compound & symmetry & functional & result & observed \\
\hline
TlCaIBr$_{2}$ & Pnma & r²SCAN+rVV10 & ΔH$_{f}$ -1.6 eV per atom & - \\
Hg$_{3}$O$_{2}$(TeO$_{3}$) & P3m1 & HSE & theoretical E$_{g}$^dir 2.38 eV & - \\
Ba$_{3}$Bi$_{2}$TeO$_{9}$ & C2 & r²SCAN & ρ 7.35 g/cc; cohesive energy per atom 4.65 eV per atom & - \\
Cs$_{2}$Re$_{2}$Se$_{5}$ & R$\bar{3}$c & r²SCAN+rVV10 & ΔH$_{f}$ -0.8 eV per atom & - \\
EuTi$_{2}$As$_{2}$ & I4/mmm & GGA-PBE & largest atom-resolved magnetic moment 6.75 μ_B; net magnetization 0.00 T; abs((N_↑ − N_↓)/(N_↑ + N_↓)) at E$_{F}$ 0.0 %; min(E$_{non}$-FM) − E$_{FM}$ -3 meV per magnetic atom & - \\
Li2HgBr4 & I-4 & HSEsol & magnetic moment 0.0 Bohr magnetons per atom & - \\
VFe$_{4}$AlSi$_{2}$ & P4/mmm & r²SCAN & mean atomic volume 11 Å^3/atom & - \\
NbNiGa & Cmcm & r²SCAN & largest atom-resolved magnetic moment 0.43 μ_B; net magnetization 0.24 T; abs((N_↑ − N_↓)/(N_↑ + N_↓)) at E$_{F}$ 27 %; min(E$_{non}$-FM) − E$_{FM}$ 6.6 meV per magnetic atom & - \\
perovskite CaMoO$_{3}$ & - & GGA-PBE & ρ 5.09 g/cc; formation energy ΔE$_{cp}$ relative to the most competing phases 78 meV/atom; cohesive energy per atom 5.87 eV per atom; density of states at the Fermi energy 0.47 per eV per atom & density 5.171 g/cm³ (perovskite type, X-ray cell volume) \\
Sc2GaN3 & Cmc21 & r²SCAN & magnetic moment 0.0 Bohr magnetons per atom & - \\
Cs2TeBr6 & P-3m1 & r²SCAN & ε$_{elec}$ from r2SCAN 3.98 & - \\
C15 HfV2 & Fd-3m & GGA-PBE & ρ 9.50 g/cc; formation energy ΔE$_{cp}$ relative to the most competing phases 37 meV/atom; cohesive energy per atom 5.69 eV per atom; density of states at the Fermi energy 2.50 per eV per atom & density 9.3 g/cm³ (Laves C15) \\